First-principles data

When Ba0.5Sr0.5TiO3 (alloy, Pm-3m) is measured, the optical gap is 3.2 eV (film, spin-coated at 8000 rpm on Si(100), annealed 850 C, reflectance Tauc plot). PBEsol gives rhombohedral ordered Ba0.5Sr0.5TiO3 (No. 160) a calculated widest gap in the density of states around E_F of 2.343 eV and a calculated HOMO-LUMO gap of 2.343 eV.